Simulation summary

GeTe2 [P42/nmc] by GGA-PBE -> density of states within about 0.2 eV of the Fermi energy 0.388 states/eV per atom
Mo3W4 [Fmm2, No. 42], -1.5% biaxial strain in the (001) plane by GGA-PBE -> density of states within about 0.2 eV of the Fermi energy 0.534 states/eV per atom
Ti3HfSi4 [Pm, No. 6], +3% biaxial strain in the (001) plane by DFT-LDA -> density of states within about 0.2 eV of the Fermi energy 0.328 states/eV per atom
HfTi3CN3 [R3m, No. 160] by revPBE -> density of states within about 0.2 eV of the Fermi energy 0.362 states/eV per atom
Pd6FeMn [P4/mmm, No. 123], +0.75% biaxial strain in the (001) plane by GGA-PBEsol -> density of states within about 0.2 eV of the Fermi energy 0.716 states/eV per atom, DOS spin polarization near EF -15.69 %, highest spin moment of any atom 3.808 μB, energy relative to the unstrained structure 0.997 meV atom⁻¹, mean in-plane stress (negative in compression) 1.523 GPa
Ga3InN3As [P3m1, No. 156] by revPBE -> density of states within about 0.2 eV of the Fermi energy 0.109 states/eV per atom
Zr5CN4 [C2/m, No. 12] by LAK -> density of states within about 0.2 eV of the Fermi energy 0.291 states/eV per atom
ScSbSe3 [Immm, No. 71], at 4 GPa by DFT-LDA -> density of states within about 0.2 eV of the Fermi energy 0.426 states/eV per atom
FeNbS4 [P-6m2], no spin by DFT-LDA -> density of states within about 0.2 eV of the Fermi energy 0.886 states/eV per atom
Ir5Th [P6/mmm, No. 191] by r2SCAN meta-GGA -> density of states within about 0.2 eV of the Fermi energy 0.987 states/eV per atom
VNCl [Cmmm, No. 65], at 4 GPa by DFT-LDA -> density of states within about 0.2 eV of the Fermi energy 0.504 states/eV per atom, DOS spin polarization near EF 42.15 %, highest spin moment of any atom 0.676 μB
LuCoTeSe [P3m1], on the lattice of ScCoTeSe by GGA-PBEsol -> density of states within about 0.2 eV of the Fermi energy 0.754 states/eV per atom, average vF 3.267 10⁵ m/s